Simulation summary

compound  symmetry  method  formation energy referenced to the Cmc21 phases of SrCaMgPSb and SrCaMgPBi [meV per atom]
Sr2Ca2Mg2P2BiSb  Cm, no. 8  HSE06  0.737